DFT results

With r²SCAN ΔSCF, we obtain for an In atom (with a share of the trapped electrons; neighbours O at 2.07, 2.30 and 2.31 Å; nearest metal In at 2.80 Å; 1.41 Å from the defect) at an O vacancy holding one H (charge -1; as H on metal; the missing O was bonded to 2 In and 1 Zn; nearest metals In at 1.4 Å, In at 2.4 Å, Zn at 2.6 Å, Ga at 3.1 Å and In at 3.7 Å) in a-InGaZnO$_4$ at a low density of 4.75 g/cm³ (remark: not checked against measurements; a learned potential made the glass; metals trap two of the electrons, and in HSE06 such forms are almost never as stable as charge +1; without the cell's charged background, about 0.2 eV higher per unit of positive charge) an In 3d core-level shift (CLS) from the mean In binding energy in the pristine film of -0.46 eV.